Simulation summary

At the r2SCAN+rVV10 with PBEsol's Born charges and ε∞ level, perovskite SrTiO3 with 3 Sr replaced by Ba in a supercell of 4 formula units (lowest arrangement found, (110) film at -2% biaxial strain, space group Pmm2, pseudocubic axes a ≤ b, single domain at 0 K and fixed strain) (remark: this method missed its lab check; for one orientation of the dopants; the cell is polar, so this may be a frozen ferroelectric's response; omits the quantum motion that keeps real SrTiO3 non-polar) shows a relative permittivity normal to the film between −1 and +1 MV/cm of 48.6, an out-of-plane ΔP at 1 MV/cm (stiffer polarity) of 3.65 μC cm⁻² and a stored energy density at an out-of-plane field of 1 MV/cm in the stiffer direction of 1.74 J/cm³.
At the r2SCAN+rVV10 with PBEsol's Born charges and ε∞ level, MgO in the rock-salt structure with Be occupying 4 of the 16 Mg sites in the cell (one quasi-random cell, (111) film at -2% biaxial strain, space group P1, pseudocubic axes a ≤ b ≤ c, single domain at 0 K and fixed strain) (remark: not checked against measurements; for one orientation of the dopants; r2SCAN+rVV10 misses the rise in permittivity seen in real (Be,Mg)O films) shows a relative permittivity normal to the film between −1 and +1 MV/cm of 9.92, an out-of-plane ΔP at 1 MV/cm (stiffer polarity) of 0.79 μC cm⁻² and a stored energy density at an out-of-plane field of 1 MV/cm in the stiffer direction of 0.39 J/cm³.
At the r2SCAN+rVV10 with PBEsol's Born charges and ε∞ level, the perovskite polymorph of LaAlO3 (pseudomorphic (001) layer, in-plane strain ε_xx = ε_yy = -1%, I4/mcm, pseudocubic axes b ≥ a, one domain, constant-strain conditions at 0 K) (remark: not checked against measurements) shows a relative permittivity normal to the film between −1 and +1 MV/cm of 27.2, a field-induced polarization perpendicular to the film at 1 MV/cm of 2.32 μC cm⁻² and an out-of-plane W_st at 1 MV/cm of 1.14 J/cm³.
At the DFT (PBEsol) level, Mg-doped rutile TiO2 with 1 Mg replacing Ti and 1 O vacancy per 8 formula units (lowest-energy configuration found, (101) film epitaxially strained to IrO2, space group P1, ideal rutile axes, single domain at 0 K and constant strain) (remark: the same calculation in r2SCAN+rVV10 missed its lab check; for one orientation of the dopants; the cell is polar, so this may be a frozen ferroelectric's response; undoped rutile TiO2 comes out much too soft) shows a relative permittivity normal to the film between −1 and +1 MV/cm of 93.2, an out-of-plane ΔP at 1 MV/cm (stiffer polarity) of 7.88 μC cm⁻² and a stored energy density at an out-of-plane field of 1 MV/cm in the stiffer direction of 3.78 J/cm³.